Calculated properties

## V_Ga near the interface of pseudomorphic Al0.5Ga0.5N on GaN(0001), 4.1 Å into the Al0.5Ga0.5N from interface 1, the Ga face, (0001), of GaN against Al0.5Ga0.5N, at a site bonded to 4 N
HSE06 hybrid DFT results
remark: one site in one model; the defect moves or rebonds away from this site; not converged with the cell's size; this method missed its lab check
+4/+3 trap level above the GaN valence band edge: 0.05 eV
E_c − E(+4/+3), GaN: 3.16 eV
+4/+3 trap level above the Al0.5Ga0.5N valence band edge: 0.32 eV
E_c − E(+4/+3), Al0.5Ga0.5N: 3.83 eV

## C on N's site with added H near the interface of Al2O3 on GaN(0001), 1.5 Å into the GaN from interface 1, the Ga face, (0001), of GaN against Al2O3
HSE06 hybrid DFT results
remark: one site in one model; includes a wider rearrangement of the stack; its depth differs with its charge; this method missed its lab check
+4/0 trap level above the GaN valence band edge: 0.49 eV

## a Ga vacancy near the interface of SiO2 on the polar faces of GaN, 0.6 Å into the GaN from interface 1, the Ga face, (0001), of GaN against SiO2, at a site bonded to 3 N + 1 O
r2SCAN meta-GGA results
remark: one site in one model; a metastable level in HSE06; a nearby site is lower; a lower state of another sort isn't counted; includes a wider rearrangement of the stack; the same calculation in HSE06 missed its lab check
-1/-2 trap level above the GaN valence band edge: 1.53 eV

## V_N near the Si3N4/GaN(1-100) interface, 5.2 Å into the amorphous Si3N4 from interface 2, at a site bonded to 3 Si
HISS results
remark: one site in one model; a metastable level in HSE06; its rebonding leaves an atom further out short of a bond; the same calculation in HSE06 missed its lab check
+3/+2 trap level above the GaN valence band edge: 3.20 eV
+2/+1 trap level above the GaN valence band edge: 2.87 eV

## near-interface V_Ga at Al2SiO5/GaN(0001), 6.1 Å into the GaN from interface 1, the Ga face, (0001), of GaN against Al2SiO5, at a site bonded to 4 N
HSE06 hybrid DFT results
remark: one site in one model; a metastable level; the defect moves or rebonds away from this site; a broken-symmetry spin state; this method missed its lab check
+2/+1 trap level above the GaN valence band edge: 1.67 eV
E_c − E(+2/+1), GaN: 1.54 eV
(+2/+1) charge transition level above the VBM of amorphous Al2SiO5: 2.45 eV
conduction band minimum of amorphous Al2SiO5 minus the (+2/+1) charge transition level: 3.26 eV

## an N dangling bond (backed by three Ga) near the interface of HfO2 on GaN(0001), 1.3 Å into the GaN from interface 2, the N face, (000-1), of GaN against HfO2
HISS results
remark: one site in one model; the same calculation in HSE06 failed its lab check on Si and SiC
0/-1 trap level above the GaN valence band edge: 1.63 eV